Zn₂SO₄ in P2/c by HSEsol -> calculated smallest direct gap 4.343 eV
BiSeBr in P2₁/m by HSE06+D3 -> calculated band-gap energy 1.85 eV; vs experimental value: BiSeBr (Pnma): optical gap 1.54 eV (light polarised E perpendicular to c)
MnTcF₆ in Fm3̄m, ferromagnetic (001) planes stacked antiferromagnetically by PBEsol -> average volume per atom 16.0 Å3/atom
SiI3At in Pmn21, at 4 GPa by DSH -> calculated smallest direct gap 2.701 eV
CdAlNO in Pmc2₁ by TASK -> electron band mass 0.28 m_e
ordered Ta₁.₅Nb₀.₅WPt in Pmm2 by r2SCAN -> crystallographic density Dx 17.24 g/cc, average nearest-neighbor distance ⟨dNN⟩ 2.760 angstrom, cell parameter a 3.264 angstrom, cell length b 6.601 angstrom, lattice constant c 6.231 angstrom, Pt-site bond length averaged over the 8 nearest neighbours 2.816 angstrom
Pd₅Sn in C2/m by PBEsol -> average volume per atom 15.3 Å3/atom
ZrPt₂In in P4/mmm by r2SCAN+SOC -> mean density of states in a window of roughly ±0.4 eV centred on EF 0.633 states/eV per atom
TiNi3 in P63/mmc by WC (remark: doubtful: it includes the strain energy of another functional's geometry) -> formation energy per atom -0.50 eV/atom; vs experimental value: TiNi3 (hexagonal, P63/mmc): formation enthalpy -33.5 kcal/mol (298 K)
Ge2PN3 in P21 by revTPSS -> hole eff. mass (directional harmonic avg.) 0.549 m_e, median optical transition energy 4.479 eV
BeCd₄Se₃Te₂ in Imm2 by SevenNet-l3i5 (machine-learned potential) -> bulk modulus 43 GPa
In2CO in R-3m, +0.8% biaxial strain in the (0001) plane by r2SCAN -> cell parameter a 3.505 angstrom, lattice constant c 33.84 angstrom, crystallographic density Dx 7.131 g/cc, average nearest-neighbor distance ⟨dNN⟩ 2.245 angstrom, distance from indium to the closest atom in its first coordination shell 2.174 angstrom, maximum first-shell In–neighbour separation r_max 2.507 angstrom
HgBr₃ in C2 by PBEsol -> average volume per atom 35.6 Å3/atom
CuIn₂SbSe₂ in I4̄m2 by r2SCAN -> average volume per atom 28.0 Å3/atom
Ru12AlSi3 in P4/mmm, on the lattice of Ni12AlSi3 by HSE12 -> mean density of states in a window of roughly ±0.4 eV centred on EF 0.678 states/eV per atom
PbI2, sheet, -1% biaxial strain in its plane by rSCAN -> ionisation energy 6.67 eV
CrTe in I4̄m2 by LDA (remark: not the ground state) -> net magnetization 0.00 μB/atom; vs experimental value: CrTe (NiAs type, P63/mmc): saturation moment per atom 1.15 μB
FeCo₂Ni in I4̄m2, -0.8% (001) biaxial strain by HISS -> calculated band-gap energy 0.00 eV
Ba₃Mn₂O₅ in Immm by HSE06 -> largest local magnetic moment (spin contribution) 3.594 μB
IrCo₄Ni₃ in P3m1 by r2SCAN+rVV10 -> average volume per atom 11.2 Å3/atom
AgBiSiSe₄ in I4̄, in the AgInSiSe₄ lattice by r2SCAN-L -> calculated band-gap energy 0.67 eV
Ti₃VS₃Se₅ in P3m1, -1.5% [11̄00] uniaxial strain by rev-vdW-DF2 -> calculated band-gap energy 0.00 eV
2H-WS2 in P63/mmc by r2SCAN+D3(BJ) -> electron band mass 0.53 m_e
Pb2CdH6 in I4/mmm by PBEsol -> average volume per atom 12.0 Å3/atom
TlI-type SnS by r2SCAN0+SOC -> calculated band-gap energy 1.22 eV; vs experimental value: SnS (orthorhombic distorted rocksalt): band gap 1.1 eV
ordered CaMgSi₀.₇₅Ge₀.₂₅ in I4mm, +0.5% (001) biaxial strain by HSE06 -> calculated band-gap energy 0.50 eV
C₆H₁₂AgN₂O₈ in P1̄, +2.4% (001) biaxial strain by LDA -> mean density of states in a window of roughly ±0.4 eV centred on EF 0.097 states/eV per atom
TiCuAu in P6/mmm by LDA (remark: doubtful: it includes the strain energy of another functional's geometry) -> formation energy per atom -0.16 eV/atom
Ti2GaN in P63/mmc, -0.8% uniaxial strain along [1-100] by r2SCAN -> cell parameter a 2.980 angstrom, lattice constant c 13.28 angstrom, crystallographic density Dx 5.808 g/cc, average nearest-neighbor distance ⟨dNN⟩ 2.245 angstrom, distance from titanium to the closest atom in its first coordination shell 2.071 angstrom, maximum first-shell Ti–neighbour separation r_max 2.080 angstrom; vs experimental value: unstrained Ti2GaN (hexagonal, P63/mmc): a = 3.003 Å, density 5.73 g/cm³ (calculated from lattice parameters)
Al₂Ga₂N₃As in P3m1, -3.6% axial strain along [0001] at fixed cross-section by r2SCAN -> mean density of states in a window of roughly ±0.2 eV centred on EF 0.069 states/eV per atom, E_strained − E_unstrained 16.04 meV atom⁻¹, uniaxial tensile stress (negative in compression) -10.75 GPa
GdPtSi in I4₁md by r2SCAN -> net magnetization 2.41 μB/atom
RuRh2Al3 in P4/mmm by RPA@PBEsol (remark: doubtful: it includes the strain energy of another functional's geometry) -> formation energy per atom -0.99 eV/atom